Calculated properties

| crystal | system | theory | remark | net s spin on the atom (in its PAW sphere) [electrons] |
|---|---|---|---|---|
| a-InGaZnO₄ (low density, 4.75 g/cc) | H atom (neighbours Ga at 1.64 Å (which has 3 O), Zn at 1.75 Å (3 O); nearest O at 2.87 and 2.92 Å) at an O vacancy holding one H (charge 0; as H on metal; the missing O was bonded to 1 In, 1 Ga and 1 Zn; nearest metals Zn at 1.7 Å, Ga at 1.9 Å, In at 2.8 Å, Ga at 3.2 Å and Zn at 3.7 Å) | LAK on r²SCAN geometries | a learned potential made the glass; it may ionize in a larger cell; this form is never the stable one in HSE06 | 0.006 |